| formula | symmetry | case | theory | remark | result |
|---|---|---|---|---|---|
| amorphous ternary oxide containing indium and gallium in a mole ratio of 1 to 5 | - | In atom (bonded to 6 O at 2.11 to 2.32 Å), sample 4, generated by quenching, no defect introduced | HSE06 on r2SCAN geometries | such values missed their lab check, which had only other elements; a learned potential made the glass | quadrupole coupling constant C_Q of ¹¹⁵In -230 MHz |
| cubic Y2O3 | No. 206 | germanium–fluorine defect pair (GeY–FO), charge -1, spin 1/2, on the Y site with 6 O at a mean 2.28 Å, about C1 symmetry, nucleus: Ge with 2 O at 1.89 to 1.92 Å, part of the defect and with the most spin | PBEsol on HSE06 geometries | - | ⁷³Ge quadrupolar coupling constant -35.6 MHz; local spin population from Voronoi analysis 0.492 electrons |
| Ta(NtBu)(NEt2)3 adsorbed on bare rutile SnO2(110) | - | undissociated, 0.58 molecules/nm² | r2SCAN+rVV10 | the gap nearly closes, so it's sensitive to the cell and method | length of the shortest adsorbate-to-surface Ta-O bond 2.11 Å; largest adsorption-induced change in Ta-N bond length 0.176 Å; largest adsorption-induced change in C-H bond length 0.087 Å; largest adsorption-induced change in C-N bond length -0.060 Å |
| antipolar orthorhombic (Pbca) Hf0.5Zr0.5O2 with Ca on 3.12% of the cation sites and W on 3.12% of the cation sites | - | stress-free, one quasi-random Hf15Zr15CaWO64 cell | r2SCAN+rVV10 | - | effective CN of W 6.6; mean interatomic distance from W to its bonded neighbors 1.982 Å; effective CN of O 3.4; mean interatomic distance from O to its bonded neighbors 2.131 Å |
| gas-phase abstraction Rh(MeCp)(chd) + NH2 → Rh(cyclo[C(CH2)CHCHCHCH])(chd) + NH3 | - | chd: 1,3-cyclohexadiene | ωB97M-V//ωB97X-D3(BJ) | this method missed its lab check on transition metals' reaction enthalpies | H(products) − H(reactants) at 298 K -63.1 kJ mol⁻¹; reaction free energy ΔG at 100 °C and 1 bar -63.1 kJ mol⁻¹; reaction free energy ΔG at 200 °C and 1 bar -63.1 kJ mol⁻¹; reaction free energy ΔG at 300 °C and 1 bar -63.2 kJ mol⁻¹; reaction free energy ΔG at 400 °C and 1 bar -63.4 kJ mol⁻¹ |
| abstraction reaction B(CH3)3 + Br → B(CH2)(CH3)2 + HBr in the gas phase | - | - | r2SCAN-D4//ωB97X-D3(BJ) | the same calculation in ωB97M-V missed its lab check on activation energies; the saddle lies below the separated products | enthalpic barrier at 298 K from infinitely separated reactants along the doublet reaction path 0.3 kJ mol⁻¹ |
| 3-atom manganese cluster supported on the bare (10-10) surface of wurtzite ZnO | - | lowest-energy structure found, unreacted with the surface | r2SCAN+rVV10 | this method missed its lab check; rests on an intact structure that is metastable against reacting with the surface | average binding energy per atom of the supported cluster, free-atom reference (positive = bound) 2.53 eV |
| MoI4/Mo3Si(110) (Si-terminated, Si precoverage 8.9 nm⁻²) | - | surface cell area 1.35 nm² | r2SCAN+rVV10//rev-vdW-DF2 | the same calculation in rev-vdW-DF2 missed its lab check on clean surfaces; it may split as it lands | E_ads − E_ads(clean surface), positive if weaker 1.10 eV |
| amorphous Sc2Al | - | melt-quenched | GGA-PBEsol | a learned potential made the glass | mass density ρ 3.03 g/cc; volume change from the P63/mmc crystal with as many atoms (uncertain by 0.5 points or more) 3.2 % |
| α-quartz GeO2 | P3121 | F on O's site, net spin 1 μB at charge 0 and 0 μB at charge -1, in a metastable form at charge 0 | HISS | one charge is never the lowest (negative U); it has rearranged away from the named sites; this method missed its lab check | (0/−1) thermodynamic transition level above the valence band edge 4.54 eV; (0/−1) thermodynamic transition level below the conduction band edge 2.38 eV |
| In3AlAs4 | P-43m | Rh on In's site, an ordered alloy | HSE | - | E_ZPL (electron capture, initial charge +1) 0.73 eV; relaxation energy for electron capture in charge state +1 0.20 eV; average phonon energy for electron capture in charge state +1 23 meV; lower limit on the Huang–Rhys factor for electron capture by a center of charge +1 8.6; classical electron capture barrier ΔEb (initial charge +1) 0.36 eV; photoluminescence peak energy for radiative recombination of a conduction-band electron with the defect in charge state +1 0.53 eV |
| Pca2_1 ZrO2 (101) slab in vacuum (8 cation layers) | - | polar axis ∥ c, double-sided HF adsorption at 1 per 37 Å² per face | r2SCAN+rVV10 | not checked against measurements; it may have no barrier to the lower form; sensitive to the arrangement of H; only metastable | difference in vacuum energy level, positively poled face minus negatively poled face -1.95 eV |
| gaseous SiH2 | - | name: silylene | binary-encounter-Bethe (BEB) theory on G0W0 levels//ωB97X-D3(BJ) | this method missed its lab check | maximum total electron ionization cross section σ_max 5.01 Å² |
| amorphous 1:4:1 indium-gallium-zinc oxide | - | Zn atom (bonded to 5 O; 2.54 Å from the defect) at interstitial H (charge +1; as a hydroxyl; nearest metals Zn at 2.5 Å, Ga at 2.5 Å, Ga at 2.6 Å, Zn at 2.6 Å and Ga at 2.7 Å) | r²SCAN | not checked against measurements; a learned potential made the glass; without the cell's charged background, about 0.2 eV higher per unit of positive charge; with the core hole its sign may differ | Zn 1s BE shift (initial state only) vs. mean Zn BE of the defect-free film -0.10 eV; initial-state Zn 1s core-level binding energy shift relative to the same atom in the defect-free structure 0.32 eV |
| a single Hf adatom at a close-packed step of V(110) | - | - | transition-state theory on r2SCAN+rVV10 with PBEsol's prefactor | this method missed its lab check on barriers | hop frequency per pathway for crossing the descending step at 25 °C 6.9e-16 s⁻¹; hop frequency per pathway for crossing the descending step at 100 °C 2e-10 s⁻¹; hop frequency per pathway for crossing the descending step at 250 °C 0.00035 s⁻¹; hop frequency per pathway for crossing the descending step at 400 °C 1.0 s⁻¹ |
| B1-phase AlN with Zn occupying 4.17% and Sn occupying 4.17% of cation sites | - | unstressed, disorder represented by a single Al44Zn2Sn2N48 quasirandom cell | r2SCAN+rVV10 | - | effective CN of N 5.9; mean interatomic distance from N to its bonded neighbors 2.034 Å |